DFT results

When As substituting for O (6-fold site) in Ba3SrNb2O9 (P-3m1) (1 in 18) is calculated with HSE12s, the calculated HOMO-LUMO energy gap ΔEHL is 0.000 eV.

When a neutral vacant Hf site (VHf) in Hf₄N₅ (I4/m) (N-rich limit, 36-atom supercell) is calculated with GAM (remark: doubtful: it includes the strain energy of another functional's geometry), the ΔEf is -0.3 eV.

When a neutral Mo-on-Se antisite (site 7 of 8) in Ta2WMoSe8 (P1) (24-atom cell, from the pure elements) is calculated with rVV10, the ΔEf is 3.7 eV.

When MgBe₂Zn₂S₅ (R3m) is calculated with r2SCAN+D3(BJ) (remark: doubtful: it includes the strain energy of another functional's geometry), the formation enthalpy is -1.2 eV/atom.

When Ta replacing Nb (TaNb) in K₃ZrNb₂O₉ (P3̄m1) (site fraction 1/6) is calculated with r2SCAN meta-GGA, the lattice parameter a is 5.739 angstrom, the unit cell dimension c is 7.034 angstrom, the mean distance between the dopant and its 6 nearest neighbours is 1.992 angstrom and the per-atom volume change ΔV/V0 is -0.028 %.

We ran DFT (PBEsol) on Co substituting for Mo in MoN (P3m1) (1 in 18) and found that its substitutional energy is 0.6 eV.

When NaTaN₂ (I4̄2d) is calculated with r2SCAN meta-GGA, the harmonic average of the effective mass of holes over crystal directions is 1.427 m0.

We ran DFT-LDA on an Y₂Ga₂Se(112̄0) slab (R3̄m) (thickness t = 4.1 Å) (remark: doubtful: it includes the strain energy of another functional's geometry) and found that its surface energy per unit area is 1.3 J/m^2.